Computed values

the gas-phase reaction Hf(NHMe)(NMe2)3 → HfH(NMe2)3 + HN=CH2 | ωB97M(2)//PBE0-D3(BJ) (remark: not checked against measurements) | reaction enthalpy at 298 K 197.6 kJ/mol
gas-phase reaction Sn(iPr)(NMe2)3 + H2O → Sn(NMe2)3(OH) + C3H8 | r2SCAN-D4//PBE0-D3(BJ) (remark: not checked against measurements) | reaction enthalpy at 298 K -53.0 kJ/mol
gas-phase reaction Ru(cod)(CO)3 → Ru(CO)3 + cod, cod: 1,5-cyclooctadiene | RPBE//PBE0-D3(BJ) (remark: not checked against measurements) | reaction enthalpy at 298 K 151.7 kJ/mol
gas-phase reaction Cd(OiPr)2 → CdH(OiPr) + Me2CO | r2SCAN-D4//PBE0-D3(BJ) (remark: not checked against measurements) | reaction enthalpy at 298 K 43.9 kJ/mol
gas-phase reaction ZnMe2 + HF → ZnMeF + CH4 | ωB97M(2)//PBE0-D3(BJ) (remark: not checked against measurements) | reaction enthalpy at 298 K -102.4 kJ/mol
gas-phase reaction SiHBr3 → SiHBr2 + Br | r2SCAN-D4//PBE0-D3(BJ) (remark: not checked against measurements) | reaction enthalpy at 298 K 365.9 kJ/mol
insertion Al(CH3)3(g) + SiF2(g) → Al(SiF2CH3)(CH3)2(g) | CCSD(T)//ωB97X-D3(BJ) | reaction enthalpy at 298 K -131.5 kJ/mol
gas-phase abstraction Ru(EtCp)2 + CH3 → Ru(cyclo[C(CH2CH2)CHCHCHCH])(EtCp) + CH4 | PW6B95-D3(BJ)//ωB97X-D3(BJ) (remark: the same calculation in ωB97M-V missed its lab check on transition metals' reaction enthalpies) | reaction enthalpy at 298 K -21.8 kJ/mol
gas-phase ligand exchange SiH3N(CH3)2 + SiH3N(CH3)2 → SiH2(N(CH3)2)2 + SiH4 | PBE0-D3(BJ)//ωB97X-D3(BJ) (remark: not checked against measurements) | reaction enthalpy at 298 K -26.3 kJ/mol
gas-phase reaction AlH2(N(CH3)2) → AlH2(CH3NCH2) + H | CCSD(T)//PBE0-D3(BJ) (remark: not checked against measurements) | reaction enthalpy at 298 K 381.8 kJ/mol
the gas-phase reaction Si2H6 → SiH4 + SiH2 | rev-vdW-DF2//PBE0-D3(BJ) (remark: the same calculation in ωB97M-V missed its lab check) | reaction enthalpy at 298 K 223.6 kJ/mol
gas-phase ligand-exchange reaction BF3 + AlCl3 → BClF2 + AlCl2F | PBE0-D3(BJ)//ωB97X-D3(BJ) (remark: not checked against measurements) | reaction enthalpy at 298 K 42.7 kJ/mol
the gas-phase reaction Al(hfac)I2 → AlI2 + hfac, hfac: hexafluoroacetylacetonate | CCSD(T)//PBE0-D3(BJ) (remark: not checked against measurements) | reaction enthalpy at 298 K 552.1 kJ/mol
gas-phase silylation reaction AlH(CH3)2 + SiH4 → AlH(SiH3)(CH3) + CH4 | PBE0-D3(BJ)//ωB97X-D3(BJ) (remark: not checked against measurements) | reaction enthalpy at 298 K -11.6 kJ/mol
the gas-phase addition MoO2Br2 + CH3OH → MoO(CH3O)(OH)Br2 | ωB97M-V//ωB97X-D3(BJ) (remark: not checked against measurements) | reaction enthalpy at 298 K -28.7 kJ/mol | Gibbs energy of reaction at 100 °C and 1 bar 33.2 kJ/mol | Gibbs energy of reaction at 200 °C and 1 bar 50.0 kJ/mol | Gibbs energy of reaction at 300 °C and 1 bar 66.5 kJ/mol | Gibbs energy of reaction at 400 °C and 1 bar 82.8 kJ/mol
gas-phase silylation Ni(tmeda)Cl2 + Si2H6 → Ni(tmeda)(SiH3)Cl + SiH3Cl, tmeda: tetramethylethylenediamine | PW6B95-D3(BJ)//ωB97X-D3(BJ) (remark: not checked against measurements) | reaction enthalpy at 298 K 44.2 kJ/mol
gas-phase reaction SiH(NMe2)3 + H2O → Si(NMe2)3(OH) + H2 | CCSD(T)//PBE0-D3(BJ) | reaction enthalpy at 298 K -104.7 kJ/mol
gas-phase reaction Ta(CH3)3Cl2 → Ta(CH3)3Cl + Cl | ωB97M(2)//PBE0-D3(BJ) (remark: not checked against measurements) | reaction enthalpy at 298 K 427.5 kJ/mol
the gas-phase reaction Al(C2H5)2(CH3) → Al(C2H5)(CH3) + C2H5 | optB88-vdW//PBE0-D3(BJ) (remark: not checked against measurements) | reaction enthalpy at 298 K 298.6 kJ/mol
gas-phase reaction TiBr4 → TiBr3 + Br | CCSD(T)//PBE0-D3(BJ) (remark: not checked against measurements) | reaction enthalpy at 298 K 316.0 kJ/mol
gas-phase reaction Cu(OtBu) → Cu(OH) + Me2C=CH2 | CCSD(T)//PBE0-D3(BJ) (remark: not checked against measurements; a large T1 diagnostic) | reaction enthalpy at 298 K 69.0 kJ/mol
gas-phase reaction BHI2 → BI2 + H | r2SCAN-D4//PBE0-D3(BJ) (remark: not checked against measurements) | reaction enthalpy at 298 K 399.8 kJ/mol
the gas-phase reaction BiCl3 + HF → BiFCl2 + HCl | r2SCAN-D4//PBE0-D3(BJ) (remark: not checked against measurements) | reaction enthalpy at 298 K 25.6 kJ/mol
gas-phase reaction CH2CHCHCCCH2 → CH2CHCCCCH + H2 | RPBE//PBE0-D3(BJ) (remark: not checked against measurements) | reaction enthalpy at 298 K 142.7 kJ/mol